Crystal, Case, Method, Remark, Result
a-In-Ge-O (In:Ge = 5:1) containing an H_i defect, averaged over sites, hybrid DFT (HSE06), "a learned potential made the glass; not checked against measurements; leaves out levels buried in the valence band, so may be too shallow; some of its traps are shallow in r2SCAN, and may ionise in a larger cell", "filled Kohn-Sham defect level relative to the conduction band minimum (charge -1, as a hydroxyl beside two trapped electrons) -0.97 eV"
an O vacancy holding one H in amorphous In-Al-Zn oxide (In:Al:Zn = 3:1:2), mean over sites, HSE06 (relaxed in HSE06), "a learned potential made the glass; not checked against measurements; leaves out levels buried in the valence band, so may be too shallow; some of its traps are shallow in r2SCAN, and may ionise in a larger cell", filled Kohn-Sham defect level relative to the conduction band minimum (charge -1) -0.87 eV
an O vacancy holding one H in amorphous In-Si oxide (In:Si = 5:1), mean over sites, HISS, "a learned potential made the glass; not checked against measurements; leaves out levels buried in the valence band, so may be too shallow; some of its traps are shallow in r2SCAN, and may ionise in a larger cell", filled Kohn-Sham defect level relative to the conduction band minimum (charge -1) -1.11 eV